Calculated properties

Calculations on Mg on Al's site next to Y on Al's site in wurtzite AlN in P63mc (charge +1, spin 1, about C1 symmetry, nucleus: N with 2 Al at 1.88 to 1.91 Å, 1 Mg at 2.10 Å and 1 Y at 2.19 Å, with the most spin) with DD-PBE0 on HSE06 geometries yield an a$_{iso}$(¹⁴N) of 12.6 MHz, an axial part b of the ¹⁴N hyperfine interaction (A∥ = a$_{iso}$ + 2b) of 16.4 MHz, a ¹⁴N NQCC of 4.92 MHz and a Voronoi spin population of the atom of 0.732 electrons.